With r²SCAN+rVV10, we obtain for a surface Ru atom (bonded to H, O and 9 Ru; 1.1 Å below the adsorbate-free surface's top heavy atom; one of 2 alike) beside reacted H2Se (split into HSe (on Ru) and H (on Ru)) on (2×2)-O/Ru(0001) (0.25 ML, hcp hollow) (adsorbate coverage of 0.99 per nm²) (remark: other products may be lower) a bond length Ru-H of 1.85 Å, a bond length Ru-O of 2.01 Å, a shortest bond length Ru-Ru of 2.55 Å and a longest bond length Ru-Ru of 2.85 Å.
With r²SCAN+rVV10, we obtain for a surface Ru atom (bonded to H, 6 Al and 4 Ru, and to C and Pt of the adsorbate; 0.2 Å above the adsorbate-free surface's top heavy atom) beside intact adsorbed Pt(MeCp)Me3 on pristine RuAl (110) facet (adsorbate coverage of 1.00 per nm²) (remark: partly dissociated, with a bond stretched by over 18%; at best metastable, as a reacted form is lower) a bond length Ru-H of 1.81 Å, a shortest bond length Ru-Al of 2.56 Å, a longest bond length Ru-Al of 2.70 Å, a shortest bond length Ru-Ru of 2.93 Å, a longest bond length Ru-Ru of 3.09 Å and a bond length Ru-C (to the adsorbate) of 2.30 Å.